Simulation summary

niobium monoxide in Pm-3m, (110) surface plane, 6.9 Å thick film / DFT (PBEsol) / E_surf: 2.8 J m⁻²
GaSiO3 in P-31m, (11-20) surface plane, 7.0 Å thick film / HSE06 hybrid DFT / E_surf: 1.2 J m⁻²
Co4PtNi3 in R3m, (11-20) surface, 5.1 Å film / MACE-MPA-0 (machine-learned potential) / E_surf: 2.3 J m⁻²
Ti2NbIn in P4/mmm, (110) surface plane, 9.4 Å thick film / WC (remark: doubtful: it includes the strain energy of another functional's geometry) / E_surf: 1.9 J m⁻²
potassium calcium bromide in R-3, (11-20) surface plane, 7.6 Å thick film / r2SCAN meta-GGA / E_surf: 0.2 J m⁻²
Ba5Ag in P4/mmm, (110) surface plane, 11.7 Å thick film / r2SCAN+SOC (remark: doubtful: it includes the strain energy of another functional's geometry) / E_surf: 0.3 J m⁻²
tin ditelluride in P-3m1, (0001) surface plane, 11.4 Å thick film / HISS (remark: doubtful: it includes the strain energy of another functional's geometry) / E_surf: 0.0 J m⁻²
BaSrCuGe in R3m, (11-20) surface, 6.5 Å film / optB88-vdW (remark: doubtful: it includes the strain energy of another functional's geometry) / E_surf: 0.6 J m⁻²
Mo2P3As in Cm, (010) surface, 4.7 Å film / HSE06 hybrid DFT (remark: doubtful: it includes the strain energy of another functional's geometry) / E_surf: 2.3 J m⁻²
ordered AlAs0.6Sb0.4 in Imm2, (010) surface plane, 10.4 Å thick film / SCAN (remark: doubtful: it includes the strain energy of another functional's geometry) / E_surf: 0.7 J m⁻²
Sr2Ca2Bi2S in I4/mmm, (100) surface plane, 7.8 Å thick film / r2SCAN meta-GGA / E_surf: 0.7 J m⁻²
SrAu2P in I-4m2, (100) surface plane, 8.7 Å thick film / rVV10 (remark: doubtful: it includes the strain energy of another functional's geometry) / E_surf: 0.9 J m⁻²